At the scalar-relativistic LDA level, an isolated pair of neutral Na and Sc atoms (lowest electronic state found, head-on collision, by centre-of-mass energy) (remark: not checked against measurements) shows a closest-approach distance at 1 eV of 2.012 Å, a closest-approach distance at 3 eV of 1.749 Å, a closest-approach distance at 10 eV of 1.445 Å, a closest-approach distance at 30 eV of 1.168 Å, a closest-approach distance at 100 eV of 0.853 Å and a closest-approach distance at 300 eV of 0.606 Å.